DFT results

Compound; Symmetry; System; Method; Calculated VBM–CBM gap [eV]; experiment
Ru2CuAl6; C2/m, No. 12; P = 10 GPa; DFT (PBEsol); 0.00; -
In2Si2S5O; Cm, No. 8; -; HSE06 hybrid DFT; 2.01; -
Cu3Ta13; Amm2; -; HSE06 hybrid DFT; 0.00; -
NbMnAl; P63/mmc; -; HSE06 hybrid DFT; 0.00; -
Hf2TaSi2; P4/mbm; -; WC; 0.00; -
anatase (TiO2); -; uniaxial strain ∥ [100]: -1.5%, transverse dimensions constant; r2SCAN meta-GGA; 2.58; unstrained TiO2 (anatase, I41/amd): band gap = 3.2 eV (bulk value)
Si2GeC3; Cm; +0.8% biaxial strain in the (100) plane; r2SCAN meta-GGA; 2.00; -
In4Ga2AlAs7; C2, No. 5; -0.8% equibiaxial strain in (001); DFT (PBEsol); 0.18; -